{"formula": "AuAlAsI", "sg": "R3m", "case": "+1.6% biaxial strain in the (0001) plane, other dimensions held", "xc": "HSE06@PBE", "computed smallest direct gap [eV]": 1.564}
{"formula": "orthorhombic Fe₂CoPt₂Ru₃", "sg": "#25", "xc": "PW91", "density of states within about 0.2 eV of the Fermi level [states/eV per atom]": 1.159, "spin polarisation near the Fermi level [%]": 4.41, "largest spin moment on one atom [μB]": 2.677}